Calculated properties

Compound	Symmetry	Case	Method	Remark	Result
TaNi4	I4/m	-	r²SCAN	-	V/N 11.8 Å³ per atom
Al5Sc3	Cmmm	-	GGA-PBEsol	-	Debye temperature derived from elastic moduli 539.9 K
AsC$_2$Mn$_4$Ni	#187	(11-20) in-plane biaxial strain of +1.6%, no out-of-plane cell relaxation	GGA-PBEsol	-	DOS within ~0.2 eV of E$_F$ 0.693 states/eV per atom; spin polarization P close to the Fermi level -20.66 %; largest atomic spin magnetic moment 2.106 μB; strain energy per atom 7.000 meV/atom; average in-plane stress (tensile positive) 6.672 GPa
AlCo$_8$Nb$_2$Ta	#160	magnetic moments reversed on every other (11-20) plane	WC	doubtful: it includes the strain energy of another functional's geometry	energy difference ΔE relative to the calculation started from ferromagnetic (FM) order 0.14 meV per Co atom
MnNiPt$_6$V	#42	-	PET-OMat-S (machine-learned potential)	-	lowest zone-centre optic mode frequency (negative when imaginary) 81.13 1/cm
C5H8O3	C2/c	-	r2SCAN+D3(BJ)	-	direction-averaged hole mass m$_h$ (harmonic mean) 2.731 m₀
Co$_4$FePd	#191	-	GGA-PBEsol	without LO-TO splitting	highest phonon wavenumber at q = 0 (without LO–TO splitting) 298 1/cm
ordered Mg$_{0.25}$Hg$_{0.75}$Te	#115	-	GGA-PBEsol	-	V/N 34.3 Å³ per atom
AsGaIn$_4$Sb$_4$	#119	-	GGA-PBEsol	-	lowest zone-centre optic mode frequency (negative when imaginary) 31.92 1/cm
Nb$_2$TaTe$_8$W	#44	-	r2SCAN-L	-	DOS within ~0.4 eV of E$_F$ 0.636 states/eV per atom
Mn$_2$N	#58	-	WC	-	magnetic moment per atom 1.43 μB/atom
MoSeTe$_3$Zr	#156	applied [11-20]–[0001] shear of +1.5%	r²SCAN	-	DOS within ~0.4 eV of E$_F$ 0.269 states/eV per atom
GdSiZn	#187	-	SCAN+rVV10	-	E$_f$ -0.66 eV/atom
MgAu5Zn2	I4/mmm	-	PET-MAD-S 1.6 (machine-learned potential)	without LO-TO splitting	highest phonon wavenumber at q = 0 (without LO–TO splitting) 215 1/cm
C12H8AgN5O3	No. 5	-	GGA-PBEsol	-	direction-averaged hole mass m$_h$ (harmonic mean) 3.712 m₀
AgCuO$_3$Sb	#7	under an applied pressure of 5 GPa	HSE	doubtful	direction-averaged hole mass m$_h$ (harmonic mean) 2.854 m₀